First-principles data

| compound | symmetry | theory | bulk modulus [GPa] |
|---|---|---|---|
| ordered Na0.5Li0.5S | P-3m1 | MACE-MPA-0+D3(BJ) (machine-learned potential) | 33 |
| Al2PAs | R3m | PBEsol | 79 |